compound; space group; system; method; remark; result
monoclinic HfO2; P2_1/c, #14; W-vacancy pair (WHf–VO), charge -1, spin 3/2, on the O site with 3 Hf at a mean 2.08 Å, about C1 symmetry, nucleus: O with 1 W at 2.02 Å and 2 Hf at 2.02 to 2.09 Å, 2.02 Å from the atom with the most spin; DD-PBE0 on HSE06 geometries; -; "isotropic ¹⁷O hyperfine constant A_iso 1.32 MHz; ¹⁷O dipolar hyperfine coupling T (A∥ = a_iso + 2T) 1.95 MHz; nuclear quadrupole coupling constant of ¹⁷O -1.86 MHz; N↑ − N↓ in the atom's Voronoi cell 0.120 electrons"
monoclinic O2Zr; -; Ge-N pair (GeZr–NO), charge 0, spin 1/2, on the O site with 3 Zr at a mean 2.09 Å, about C1 symmetry, nucleus: O with 3 Zr at 2.05 to 2.17 Å, 2.81 Å from the atom with the most spin; r2SCAN on HSE06 geometries; "this charge is never the stable one; in a test radical the isotropic part was over 25% off the all-electron value"; "isotropic ¹⁷O hyperfine constant A_iso -12.6 MHz; ¹⁷O dipolar hyperfine coupling T (A∥ = a_iso + 2T) -5.94 MHz"